formula; space group; system; method; remark; work function Φ [eV]
(11-20) rhombohedral Al2PSb surface; R3m, No. 160; 6.2 Å thick; SCAN; -; 5.3
PdNb2S3Se3; -; 2D sheet; PBEsol; doubtful; 5.4
(110) tetragonal CoNiAl2 surface; P4/mmm, No. 123; 6.0 Å thick; PBEsol; -; 4.9
MnP-type ZrTe; Pnma; (001) surface, 3.5 Å film; PBE; -; 4.0
Cu3Si (tricopper silicide); -; (100)-oriented film, film thickness ~7 Å; PBE; -; 4.6
MoP; P63/mmc; (10-10) surface, 8.3 Å film; PBE; -; 4.8
MoS2 (molybdenum disulphide); -; chlorine at the sulfur position in a sheet, 4.17% Cl substitution; r2SCAN; doubtful; 4.3
monoclinic TaSSe; P21/m, No. 11; 2D sheet, 1 monolayer; rev-vdW-DF2; -; 5.0
K; -; (001) film, about 8 Å thick, with Li for the outermost K; PW91; -; 2.7
PdSeS; P21/c; (001) surface, 8.5 Å film; PBEsol; -; 4.9
Hf4PtCd; C2/m; (100) surface, 5.8 Å film; r2SCAN; -; 3.9
monoclinic TaMoS4; C2/m, No. 12; 2D sheet, 1 monolayer; LDA; -; 6.1
(10-10) trigonal CoZnTe2 surface; P-3m1, No. 164; 3.6 Å thick; PBEsol; -; 4.4
PbSi3C3Sn; -; neutral missing carbon atom (site 1 of 3) in a sheet, 32-atom simulation cell; PBE+D3; doubtful; 3.7
(11-20) trigonal PbSi2Ge3 surface; P3m1, No. 156; 6.2 Å thick; PBE; -; 4.5
(111) L12 Au3Cu surface; -; 11.5 Å thick; LDA; -; 5.5